Calculated properties

[r²SCAN] LaNiCu2Ga (space group Imm2): imaginary dielectric function ε2 (interband only) at 0.5 eV = 76, imaginary dielectric function ε2 (interband only) at 0.75 eV = 66, imaginary dielectric function ε2 (interband only) at 1 eV = 43, imaginary dielectric function ε2 (interband only) at 1.25 eV = 32, imaginary dielectric function ε2 (interband only) at 1.5 eV = 22, imaginary dielectric function ε2 (interband only) at 2 eV = 17
[r²SCAN] Pt5AlSb (space group P4/mmm): imaginary dielectric function ε2 (interband only) at 0.5 eV = 38, imaginary dielectric function ε2 (interband only) at 0.75 eV = 41, imaginary dielectric function ε2 (interband only) at 1 eV = 40, imaginary dielectric function ε2 (interband only) at 1.25 eV = 45, imaginary dielectric function ε2 (interband only) at 1.5 eV = 65, imaginary dielectric function ε2 (interband only) at 2 eV = 36
[r²SCAN] BaPdN (space group P42/mmc): imaginary dielectric function ε2 (interband only) at 3 eV = 4.2, imaginary dielectric function ε2 (interband only) at 5 eV = 4.7
[r2SCAN+rVV10] RhAuBi4 (space group C2/c): imaginary dielectric function ε2 (interband only) at 0.5 eV = 52, imaginary dielectric function ε2 (interband only) at 0.75 eV = 46, imaginary dielectric function ε2 (interband only) at 1 eV = 41, imaginary dielectric function ε2 (interband only) at 1.25 eV = 37, imaginary dielectric function ε2 (interband only) at 1.5 eV = 31, imaginary dielectric function ε2 (interband only) at 2 eV = 26
[r²SCAN] FeRhPd2 (space group P4mm): imaginary dielectric function ε2 (interband only) at 3 eV = 14, imaginary dielectric function ε2 (interband only) at 5 eV = 5.4
[r²SCAN] ScZnGa (space group P63mc): imaginary dielectric function ε2 (interband only) at 0.5 eV = 4.5, imaginary dielectric function ε2 (interband only) at 0.75 eV = 6.4, imaginary dielectric function ε2 (interband only) at 1 eV = 32, imaginary dielectric function ε2 (interband only) at 1.25 eV = 25, imaginary dielectric function ε2 (interband only) at 1.5 eV = 54, imaginary dielectric function ε2 (interband only) at 2 eV = 20
[r2SCAN+rVV10] La4P2Te (space group R-3m): imaginary dielectric function ε2 (interband only) at 3 eV = 7.1, imaginary dielectric function ε2 (interband only) at 5 eV = 7.2
[r²SCAN] LaNiRhSnSb (space group P4/nmm): imaginary dielectric function ε2 (interband only) at 0.5 eV = 45, imaginary dielectric function ε2 (interband only) at 0.75 eV = 42, imaginary dielectric function ε2 (interband only) at 1 eV = 28, imaginary dielectric function ε2 (interband only) at 1.25 eV = 26, imaginary dielectric function ε2 (interband only) at 1.5 eV = 23, imaginary dielectric function ε2 (interband only) at 2 eV = 17
[r²SCAN] Mn6AlGe (space group P4/mmm): imaginary dielectric function ε2 (interband only) at 3 eV = 14, imaginary dielectric function ε2 (interband only) at 5 eV = 9.2
[r²SCAN] Sr2PdAg3Sn4 (space group P-4m2): imaginary dielectric function ε2 (interband only) at 0.5 eV = 58, imaginary dielectric function ε2 (interband only) at 0.75 eV = 36, imaginary dielectric function ε2 (interband only) at 1 eV = 35, imaginary dielectric function ε2 (interband only) at 1.25 eV = 17, imaginary dielectric function ε2 (interband only) at 1.5 eV = 14, imaginary dielectric function ε2 (interband only) at 2 eV = 7.2
[r²SCAN] RuZn15 (space group P-6m2): imaginary dielectric function ε2 (interband only) at 0.5 eV = 136, imaginary dielectric function ε2 (interband only) at 0.75 eV = 74, imaginary dielectric function ε2 (interband only) at 1 eV = 43, imaginary dielectric function ε2 (interband only) at 1.25 eV = 30, imaginary dielectric function ε2 (interband only) at 1.5 eV = 25, imaginary dielectric function ε2 (interband only) at 2 eV = 28
[r²SCAN] RhPdSi (space group F-43m): imaginary dielectric function ε2 (interband only) at 0.5 eV = 13, imaginary dielectric function ε2 (interband only) at 0.75 eV = 13, imaginary dielectric function ε2 (interband only) at 1 eV = 15, imaginary dielectric function ε2 (interband only) at 1.25 eV = 17, imaginary dielectric function ε2 (interband only) at 1.5 eV = 20, imaginary dielectric function ε2 (interband only) at 2 eV = 19
[r2SCAN+rVV10] BaMgSb2 (space group P4/nmm): imaginary dielectric function ε2 (interband only) at 0.5 eV = 6.2, imaginary dielectric function ε2 (interband only) at 0.75 eV = 7.7, imaginary dielectric function ε2 (interband only) at 1 eV = 2.3, imaginary dielectric function ε2 (interband only) at 1.25 eV = 2.0, imaginary dielectric function ε2 (interband only) at 1.5 eV = 1.7, imaginary dielectric function ε2 (interband only) at 2 eV = 2.4
[r²SCAN] RuIr3Ga4 (space group I4/mmm): imaginary dielectric function ε2 (interband only) at 3 eV = 11, imaginary dielectric function ε2 (interband only) at 5 eV = 7.0
[r²SCAN] Ba4LaSn3O12 (space group Im-3m): imaginary dielectric function ε2 (interband only) at 3 eV = 0.04, imaginary dielectric function ε2 (interband only) at 5 eV = 1.0
[r²SCAN] Ru2Rh9Pt (space group P4/mmm): imaginary dielectric function ε2 (interband only) at 0.5 eV = 270, imaginary dielectric function ε2 (interband only) at 0.75 eV = 115, imaginary dielectric function ε2 (interband only) at 1 eV = 74, imaginary dielectric function ε2 (interband only) at 1.25 eV = 60, imaginary dielectric function ε2 (interband only) at 1.5 eV = 50, imaginary dielectric function ε2 (interband only) at 2 eV = 34